| Crystal | System | Theory | Remark | Result |
|---|---|---|---|---|
| oxygen vacancy in low-density amorphous InGaZnO4 (4.75 g/cm³) | 168-atom cell, configuration 4 | HSE06 + transition-state theory with r²SCAN prefactors | a learned potential made the glass; not checked against measurements; corrected for the glass's own relaxation | activation energy of diffusion for the defect in the +2 charge state, 100–400 °C 1.47 eV; log10 D_0 (cm²/s), q = +2, 100–400 °C -1.2 |
| interstitial H in amorphous In-Ga-Zn oxide (In:Ga:Zn = 1:1:4) | 156-atom sample no. 6 | HSE06 (relaxed in HSE06) + transition-state theory with r²SCAN prefactors | a learned potential made the glass; the activation energy is too high, to judge by measurements | activation energy of diffusion for the defect in the +1 charge state, 100–400 °C 1.21 eV; log10 D_0 (cm²/s), q = +1, 100–400 °C -0.8 |
| interstitial H in amorphous In-Ga-Zn oxide (In:Ga:Zn = 3:2:1) | 174-atom sample no. 5 | HISS + transition-state theory with r²SCAN prefactors | a learned potential made the glass; the activation energy is too high, to judge by measurements | activation energy of diffusion for the defect in the +1 charge state, 100–400 °C 1.07 eV; log10 D_0 (cm²/s), q = +1, 100–400 °C -1.5 |
| oxygen vacancy in 2:1:3 amorphous In-Ga-Zn oxide (In:Ga:Zn cation ratio) | sample-averaged value | r²SCAN + transition-state theory | a learned potential made the glass; not checked against measurements | activation energy of diffusion for the defect in the +2 charge state, 100–400 °C 1.34 eV |
| an O vacancy in amorphous In-Ga-Zn oxide (In:Ga:Zn = 1:1:2) | 162-atom sample no. 8 | HSE06 + transition-state theory with r²SCAN prefactors | a learned potential made the glass; not checked against measurements; corrected for the glass's own relaxation | activation energy of diffusion for the defect in the +2 charge state, 100–400 °C 0.99 eV; log10 D_0 (cm²/s), q = +2, 100–400 °C -2.3 |
| hydrogen interstitial (H_i) in a-In-Ga-Zn-O with In:Ga:Zn = 1:3:2 | 168-atom cell, configuration 5 | HISS + transition-state theory with r²SCAN prefactors | a learned potential made the glass; the activation energy is too high, to judge by measurements; the highest saddle's energy is only estimated | activation energy of diffusion for the defect in the +1 charge state, 100–400 °C 1.51 eV; log10 D_0 (cm²/s), q = +1, 100–400 °C -1.2 |
| oxygen vacancy in 1:4:1 amorphous In-Ga-Zn oxide (In:Ga:Zn cation ratio) | 174-atom cell, configuration 6 | HSE06 + transition-state theory with r²SCAN prefactors | a learned potential made the glass; not checked against measurements; the highest saddle's energy is only estimated | activation energy of diffusion for the defect in the +2 charge state, 100–400 °C 1.64 eV; log10 D_0 (cm²/s), q = +2, 100–400 °C -1.5 |
| hydrogen interstitial (H_i) in amorphous Ga2O3 | 180-atom cell, configuration 4 | r²SCAN + transition-state theory | a learned potential made the glass; the activation energy is too high, to judge by measurements | activation energy of diffusion for the defect in the +1 charge state, 100–400 °C 1.06 eV; log10 D_0 (cm²/s), q = +1, 100–400 °C -2.2 |
| interstitial H in amorphous In-Zn oxide (In:Zn = 2:1) | 168-atom sample no. 6 | r²SCAN + transition-state theory | a learned potential made the glass; the activation energy is too high, to judge by measurements | activation energy of diffusion for the defect in the +1 charge state, 100–400 °C 1.00 eV; log10 D_0 (cm²/s), q = +1, 100–400 °C -1.7 |
| oxygen vacancy in 1:3:6 amorphous In-Ga-Zn oxide (In:Ga:Zn cation ratio) | 154-atom cell, configuration 2 | r²SCAN + transition-state theory | a learned potential made the glass; not checked against measurements; corrected for the glass's own relaxation | activation energy of diffusion for the defect in the +2 charge state, 100–400 °C 1.69 eV; log10 D_0 (cm²/s), q = +2, 100–400 °C -0.9 |
| hydrogen interstitial (H_i) in a-In-Ga-Zn-O with In:Ga:Zn = 2:1:1 | sample-averaged value | HSE06 (relaxed in HSE06) + transition-state theory with r²SCAN prefactors | a learned potential made the glass; the activation energy is too high, to judge by measurements | activation energy of diffusion for the defect in the +1 charge state, 100–400 °C 1.28 eV |
| interstitial H in amorphous In-Zn oxide (In:Zn = 1:5) | 150-atom sample no. 2 | HISS + transition-state theory with r²SCAN prefactors | a learned potential made the glass; the activation energy is too high, to judge by measurements | activation energy of diffusion for the defect in the +1 charge state, 100–400 °C 1.29 eV; log10 D_0 (cm²/s), q = +1, 100–400 °C -1.5 |
| oxygen vacancy (V_O) in amorphous gallium zinc oxide with Ga:Zn = 1:5 | 150-atom cell, configuration 4 | HISS + transition-state theory with r²SCAN prefactors | a learned potential made the glass; not checked against measurements; the highest saddle's energy is only estimated | activation energy of diffusion for the defect in the +2 charge state, 100–400 °C 1.68 eV; log10 D_0 (cm²/s), q = +2, 100–400 °C -0.5 |
| H interstitial in amorphous In-Zn-O (In:Zn = 1:3) | 153-atom cell, configuration 2 | HISS + transition-state theory with r²SCAN prefactors | a learned potential made the glass; the activation energy is too high, to judge by measurements | activation energy of diffusion for the defect in the +1 charge state, 100–400 °C 1.55 eV; log10 D_0 (cm²/s), q = +1, 100–400 °C -0.4 |
| hydrogen interstitial (H_i) in a-In-Ga-Zn-O with In:Ga:Zn = 4:1:1 | 174-atom cell, configuration 4 | HSE06 + transition-state theory with r²SCAN prefactors | a learned potential made the glass; the activation energy is too high, to judge by measurements | activation energy of diffusion for the defect in the +1 charge state, 100–400 °C 1.39 eV; log10 D_0 (cm²/s), q = +1, 100–400 °C -0.8 |
| oxygen vacancy (V_O) in amorphous gallium zinc oxide with Ga:Zn = 5:1 | 174-atom cell, configuration 8 | HSE06 (relaxed in HSE06) + transition-state theory with r²SCAN prefactors | a learned potential made the glass; not checked against measurements | activation energy of diffusion for the defect in the +2 charge state, 100–400 °C 1.87 eV; log10 D_0 (cm²/s), q = +2, 100–400 °C -1.3 |
| oxygen vacancy in 1:2:1 amorphous In-Ga-Zn oxide (In:Ga:Zn cation ratio) | 171-atom cell, configuration 3 | HSE06 (relaxed in HSE06) + transition-state theory with r²SCAN prefactors | a learned potential made the glass; not checked against measurements; the highest saddle's energy is only estimated; corrected for the glass's own relaxation | activation energy of diffusion for the defect in the +2 charge state, 100–400 °C 1.55 eV; log10 D_0 (cm²/s), q = +2, 100–400 °C -2.0 |
| oxygen vacancy (V_O) in amorphous indium gallium oxide with In:Ga = 2:1 | 180-atom cell, configuration 1 | HSE06 + transition-state theory with r²SCAN prefactors | a learned potential made the glass; not checked against measurements | activation energy of diffusion for the defect in the +2 charge state, 100–400 °C 1.24 eV; log10 D_0 (cm²/s), q = +2, 100–400 °C -0.7 |
| oxygen vacancy (V_O) in amorphous gallium zinc oxide with Ga:Zn = 1:2 | sample-averaged value | HISS + transition-state theory with r²SCAN prefactors | a learned potential made the glass; not checked against measurements | activation energy of diffusion for the defect in the +2 charge state, 100–400 °C 1.60 eV |
| interstitial H in amorphous In-Zn oxide (In:Zn = 1:2) | 156-atom sample no. 7 | HISS + transition-state theory with r²SCAN prefactors | a learned potential made the glass; the activation energy is too high, to judge by measurements; a lower path may be missing | activation energy of diffusion for the defect in the +1 charge state, 100–400 °C 1.35 eV; log10 D_0 (cm²/s), q = +1, 100–400 °C -0.5 |
| H interstitial in amorphous Ga-Zn-O (Ga:Zn = 1:1) | 162-atom cell, configuration 7 | HISS + transition-state theory with r²SCAN prefactors | a learned potential made the glass; the activation energy is too high, to judge by measurements | activation energy of diffusion for the defect in the +1 charge state, 100–400 °C 1.36 eV; log10 D_0 (cm²/s), q = +1, 100–400 °C -1.3 |
| hydrogen interstitial (H_i) in a-In-Ga-Zn-O with In:Ga:Zn = 5:1:3 | 168-atom cell, configuration 1 | HSE06 (relaxed in HSE06) + transition-state theory with r²SCAN prefactors | a learned potential made the glass; the activation energy is too high, to judge by measurements | activation energy of diffusion for the defect in the +1 charge state, 100–400 °C 1.15 eV; log10 D_0 (cm²/s), q = +1, 100–400 °C -1.5 |
| oxygen vacancy (V_O) in amorphous indium gallium oxide with In:Ga = 3:1 | 180-atom cell, configuration 4 | HSE06 (relaxed in HSE06) + transition-state theory with r²SCAN prefactors | a learned potential made the glass; not checked against measurements; the highest saddle's energy is only estimated; corrected for the glass's own relaxation; a lower path may be missing | activation energy of diffusion for the defect in the +2 charge state, 100–400 °C 1.15 eV; log10 D_0 (cm²/s), q = +2, 100–400 °C -1.8 |
| hydrogen interstitial (H_i) in a-In-Ga-Zn-O with In:Ga:Zn = 10:1:1 | 177-atom cell, configuration 1 | HSE06 (relaxed in HSE06) + transition-state theory with r²SCAN prefactors | a learned potential made the glass; the activation energy is too high, to judge by measurements | activation energy of diffusion for the defect in the +1 charge state, 100–400 °C 1.71 eV; log10 D_0 (cm²/s), q = +1, 100–400 °C -0.5 |